DFT results

## CdSc2Zr (P4/mmm, no. 123)
N12 results
remark: doubtful
mean magnitude of the group velocity on the Fermi surface: 2.153 10⁵ m/s

## Sc2Ru3Co (R-3m, no. 166)
HSE06 results
N(E) within ~0.2 eV of E_F: 0.428 states/eV per atom
spin polarisation near the Fermi level: -20.95 %
maximum site-projected spin moment: 1.864 μB

## Co2Ag2CuIr (C2/m, no. 12)
PBEsol results
average distance from the Ir site to its 12 nearest neighbors: 2.715 Å

## Mg4PdZn2 (R-3m)
MACE-MPA-0 (machine-learned potential) results
atomic volume: 19 Å3/atom